With HLE17, we obtain for Cr₂AlB (space group P6₃/mmc) (uniaxial strain ∥ [11-20]: +0.8%) a density of states within about 0.2 eV of the Fermi level of 0.857 states/eV per atom.

With PBEsol+D3(BJ), we obtain for Zn4Te3O (space group P-43m) (remark: doubtful) a density of states within about 0.2 eV of the Fermi level of 0.260 states/eV per atom.

Calculations on Cu6SnSb (space group Fm-3m) (on the lattice of Rh6SnSb) with PBEsol+SOC yield a density of states within about 0.2 eV of the Fermi level of 0.303 states/eV per atom.

Calculations on La₆MnZnN₂ (space group I4/mmm) (biaxially strained by -2.4% in the (110) plane) with hybrid DFT (HSE06) yield a density of states within about 0.2 eV of the Fermi level of 0.562 states/eV per atom, a spin polarisation near the Fermi level of -30.53 % and a largest spin moment on one atom of 4.772 μB.